[mBEEF] Ca2MgInO (P4/mmm) (remark: doubtful: the cell and its end members may not have kept one structure): energy relative to the composition-weighted average of Ca3InO and Mg3InO in their Pm-3m forms = -15.01 meV atom⁻¹
[LDA] CaMg2InO (P4/mmm) (remark: doubtful: the cell and its end members may not have kept one structure): energy relative to the composition-weighted average of Ca3InO and Mg3InO in their Pm-3m forms = 1.882 meV atom⁻¹